DFT results

| compound | symmetry | system | functional | remark | ΔE_sub [eV] |
|---|---|---|---|---|---|
| ordered Hf0.4Zr0.2Ti0.4N | C2/m, No. 12 | Sn_Ti, 1 in every 6 substituted | DFT-PBE | doubtful: it includes the strain energy of another functional's geometry | 6.70 |
| ordered Si0.875Ge0.125 | Cm, No. 8 | In_Ge, 1 in every 4 substituted | PET-OMat-S (machine-learned potential) | - | 1.29 |